First-principles data

Q: What does transition-state theory on rev-vdW-DF2//r²SCAN+rVV10 give for GaCl3 adsorbed on a full inhibitor layer of butanethiol (bound by BuSH → C4H9S* + ½ H2; 5.6 per nm²) on clean (100)-oriented TiN surface (cell footprint 1.78 nm², gas pressure set to 10 Pa) (remark: not checked against measurements; the reference layer relaxed to a lower form; with estimated vibrations)?
A: The log10 of the equilibrium fractional coverage by the intact molecule, ignoring reactions (250 °C) is -9.9.

Task: estimate the r²SCAN+rVV10 result for (cyclopentadienyl)trimethoxohafnium adsorbed on a full inhibitor layer of butanethiol (bound by BuSH + OH* → C4H9S* + H2O; 3.3 per nm²) on amorphous HfO2 film surface with an areal OH density of 6.7/nm² (1.19 nm² supercell) (remark: not checked against measurements; one patch of a glass that a learned potential made).
Answer: molecular adsorption energy (negative if bound) -0.75 eV